Crystal & Space group & Functional & Magnetization M [μ_B/atom] \\
\hline
CrSe$_{2}$ & #205 & DFT (LDA) & 0.71 \\